{"formula": "Ba2OS", "sg": "R-3m", "case": "neutral missing Ba atom (V_Ba), 28-atom supercell, referenced to the pure elements", "xc": "DFT (PBEsol)", "defect formation energy [eV]": 6.33}
{"formula": "CuPt-ordered InGaAs2", "sg": "R3m", "case": "neutral As vacancy (next to 1 Ga and 3 In), 28-atom cell, from the pure elements", "xc": "MACE-MPA-0 (machine-learned potential)", "defect formation energy [eV]": 1.58}
{"formula": "Nb2VTiN4", "sg": "P-3m1", "case": "neutral Nb-on-V antisite, 32-atom cell, from the pure elements", "xc": "DFT (PBE)", "remark": "doubtful: it includes the strain energy of another functional's geometry", "defect formation energy [eV]": 0.35}
{"formula": "trigonal tellurium", "sg": "P3221", "case": "neutral Te vacancy (V_Te), 27-atom supercell, referenced to the pure elements", "xc": "PBE+D3(BJ)", "remark": "doubtful", "defect formation energy [eV]": 0.81, "experiment": "Te (P3121): vacancy formation energy 0.8 eV (single crystal, approximate, from quenched-in acceptor concentration attributed to vacancies, quenching)"}
{"formula": "Pb4SSeTe2", "sg": "P-1", "case": "neutral antisite S on the Se sublattice (S_Se), 32-atom supercell, referenced to the pure elements", "xc": "PET-OMAD-S (machine-learned potential)", "defect formation energy [eV]": 0.02}
{"formula": "ordered Mg0.5Zn0.5O", "sg": "R3m", "case": "neutral O self-interstitial (O_i), 28-atom supercell, referenced to the pure elements", "xc": "MACE-MPA-0 (machine-learned potential)", "defect formation energy [eV]": 1.17}
{"formula": "InGaBAs3", "sg": "P3m1", "case": "neutral antisite Ga on the In sublattice (Ga_In), 24-atom supercell, referenced to the pure elements", "xc": "DFT-LDA", "remark": "doubtful: it includes the strain energy of another functional's geometry", "defect formation energy [eV]": -0.36}
{"formula": "Mg2ZrO4", "sg": "Imma", "case": "neutral missing O atom (V_O) (next to 2 Mg and 2 Zr), 28-atom supercell, referenced to the pure elements", "xc": "DFT (PBEsol)", "defect formation energy [eV]": 6.75}
{"formula": "PtTe2 (platinum ditelluride)", "sg": "P-3m1", "case": "neutral H at an interstitial site (H_i), platinum-rich, 27 atoms/cell", "xc": "DFT (PBEsol)", "remark": "doubtful: it includes the strain energy of another functional's geometry", "defect formation energy [eV]": 0.48}
{"formula": "Cd2SSe", "sg": "P-4m2", "case": "neutral S-on-Se antisite, under +1.5% of biaxial strain in the (001) plane, 32-atom cell, from the pure elements", "xc": "DFT (PBEsol)", "defect formation energy [eV]": -0.11}
{"formula": "Au2Bi", "sg": "Fd-3m", "case": "neutral Bi vacancy, 24-atom cell, Au-rich", "xc": "MACE-MPA-0 (machine-learned potential)", "defect formation energy [eV]": 0.45}
{"formula": "Mg2ZnO3", "sg": "P-3m1", "case": "neutral Mg-on-Zn antisite, 48-atom cell, from the pure elements", "xc": "r2SCAN meta-GGA", "defect formation energy [eV]": -2.91}
{"formula": "H2MnO2", "sg": "C2/m", "case": "neutral H interstitial, 30-atom cell, from the pure elements", "xc": "rSCAN", "remark": "doubtful: it includes the strain energy of another functional's geometry", "defect formation energy [eV]": 2.80}
{"formula": "ordered Mg0.375Zn0.625O", "sg": "Imm2", "case": "neutral antisite Zn on the Mg sublattice (Zn_Mg) (site 2 of 3), 32-atom supercell, referenced to the pure elements", "xc": "DFT (PBE)", "defect formation energy [eV]": 2.47}
{"formula": "BeBr2", "sg": "Ibam", "case": "neutral Br vacancy, 30-atom cell, Be-rich", "xc": "SevenNet-0+D3(BJ) (machine-learned potential)", "defect formation energy [eV]": 0.68}
{"formula": "ZnSiN2", "sg": "P3m1", "case": "neutral Si interstitial, under -0.75% of biaxial strain in the (0001) plane (on the ordered crystal's own axes), 36-atom cell, from the pure elements", "xc": "DFT (PBEsol)", "remark": "doubtful", "defect formation energy [eV]": 3.60}